Calculated properties

Task: estimate the LDA result for tetragonal Pb₂ZrTiO₆ (I4mm, #107) (ε_biax = -0.8% in the (001) plane).
Answer: calculated direct gap E_g,dir 2.618 eV